α-Ga2O3, As substituting for Ga, direction-averaged, defect charge +2, carrier-phonon scattering not included | PBEsol (partly with r²SCAN force constants) + T-matrix and Boltzmann transport (remark: the same calculation in r2SCAN missed its lab check on dopants that give free carriers; the defect's scattering is probably a little low) | threshold defect concentration (10% decrease in lattice thermal conductivity κ_lat, 300 K): 2.1e+20 cm^-3